a-SiO2 with CH3 bonded to surface Si at 4.1 groups/nm², Al atom (bonded to 2 C and Cl, and to O of the surface) of intact adsorbed AlMe2Cl, coverage 0.69 per nm² by r²SCAN+rVV10 (remark: one small patch, and a learned potential made the glass) => distance from Al to its nearest bonded C neighbour 1.95 angstrom, largest bonded Al–C distance 1.96 angstrom, bond distance R(Al–Cl) 2.17 angstrom, length of the Al-O bond to the substrate 2.05 angstrom, height along the surface normal, measured from the adsorbate-free slab's topmost heavy atom 0.5 angstrom
hydroxylated α-Al2O3(0001), with 15.3 bridging OH per nm², Al atom (in C3H9Al, which has no bond to the surface; bonded to 3 C) of the adsorbed product of the step O-SiMe3* + Al2Me6 → O-Al2Me5* + SiMe4 (earlier: SiMe3(NMe2) binds at O-H and loses NMe2 as HNMe2), coverage 0.73 per nm² by r²SCAN+rVV10 (remark: the product may have lower forms) => distance from Al to its nearest bonded C neighbour 1.96 angstrom, largest bonded Al–C distance 1.98 angstrom, height along the surface normal, measured from the adsorbate-free slab's topmost heavy atom 3.9 angstrom